DFT results

We ran hybrid DFT (HSE06) on the BaMg2O8P2 (10-11) surface in P-3, no. 147 (4.0 Å slab) and found that its surface energy is 0.5 J/m2.

When AgCuNiSn in P21/m, no. 11 is calculated with DFT (LDA), the computed band gap is 0.0 eV.